We ran DFT-r2SCAN on YAl7V24O72 (space group P-1) and found that its density ρ is 2.85 g cm⁻³, its ΔE vs. competing phases is 12 meV atom⁻¹ and its E_coh is 5.99 eV per atom.
When beta-MoB2 (space group R-3m) is calculated with DFT-r2SCAN, the density ρ is 7.14 g cm⁻³, the ΔE vs. competing phases is -51 meV atom⁻¹, the E_coh is 6.45 eV per atom and the Fermi-level density of states is 0.30 per eV per atom. In the lab, it shows a density of 7.12 g/cm³ (rhomb). In the lab, MoB2 (phase not stated) shows a cohesive energy of 446.1 kcal/mol, or 6.448 eV per atom (derived from the formation enthalpy).
When orthorhombic Ca2PN3 (space group Cmce, no. 64) is calculated with DFT-r2SCAN, the density ρ is 3.39 g cm⁻³, the ΔE vs. competing phases is -227 meV atom⁻¹ and the E_coh is 4.98 eV per atom.
We ran r²SCAN+U+rVV10 on monoclinic Mg4VO5 (space group C2/m, no. 12) and found that its density ρ is 4.03 g cm⁻³ and its ΔE vs. competing phases is 3 meV atom⁻¹.
When cubic MoMn3Ni12 (space group Im-3m, no. 229) is calculated with DFT-r2SCAN, the density ρ is 8.87 g cm⁻³, the ΔE vs. competing phases is 16 meV atom⁻¹, the E_coh is 4.60 eV per atom and the Fermi-level density of states is 0.72 per eV per atom.
When monoclinic ZnAuInSe3 (space group Cm, no. 8) is calculated with r²SCAN+rVV10, the density ρ is 6.64 g cm⁻³, the ΔE vs. competing phases is 99 meV atom⁻¹, the E_coh is 3.19 eV per atom and the Fermi-level density of states is 0.01 per eV per atom.
When CsDyZnSe3 (space group Cmcm) is calculated with r²SCAN+rVV10, the density ρ is 5.61 g cm⁻³ and the ΔE vs. competing phases is -27 meV atom⁻¹. In experiments on it, the density is 5.59 g/cm³ (orthorhombic, 153 K, X-ray density from lattice parameters).
We ran OFR2 on Hf2TiN3 (space group I4/mmm) and found that its density ρ is 11.30 g cm⁻³ and its Fermi-level density of states is 0.35 per eV per atom.
We ran r²SCAN+rVV10 on orthorhombic PtGeS (space group Pca21, no. 29) and found that its density ρ is 9.79 g cm⁻³, its ΔE vs. competing phases is -232 meV atom⁻¹ and its E_coh is 5.11 eV per atom.
When B2 ScRu is calculated with r²SCAN+rVV10, the density ρ is 7.52 g cm⁻³, the E_coh is 6.00 eV per atom and the Fermi-level density of states is 0.758 per eV per atom. In experiments on ScRu (Pm-3m), the density is 7.4 g/cm³ (B2).
We ran DFT-PBEsol on hexagonal LaPdAs (space group P63/mmc, no. 194) and found that its density ρ is 8.19 g cm⁻³, its ΔE vs. competing phases is -63 meV atom⁻¹ and its Fermi-level density of states is 0.19 per eV per atom.
We ran HSEsol on tetragonal Hg17Be15Te32 (space group I-4, no. 82) (spin-paired calculation) and found that its density ρ is 7.19 g cm⁻³.
When rhombohedral BiAl(BO3)2 (space group R-3, no. 148) is calculated with DFT-r2SCAN, the density ρ is 5.77 g cm⁻³, the ΔE vs. competing phases is 1 meV atom⁻¹ and the E_coh is 5.99 eV per atom.
We ran DFT-r2SCAN on Zr6Rh7Al16 (space group Fm-3m) and found that its density ρ is 6.11 g cm⁻³, its ΔE vs. competing phases is -17 meV atom⁻¹, its E_coh is 5.37 eV per atom and its Fermi-level density of states is 0.49 per eV per atom.
We ran DFT (LDA) on rhombohedral Sc4HfN4 (space group R-3m, no. 166) and found that its density ρ is 6.20 g cm⁻³, its ΔE vs. competing phases is 22 meV atom⁻¹ and its Fermi-level density of states is 0.33 per eV per atom.
When rhombohedral selenium hexafluoride (space group R-3, no. 148) is calculated with r²SCAN+D4, the density ρ is 3.42 g cm⁻³ and the ΔE vs. competing phases is -466 meV atom⁻¹.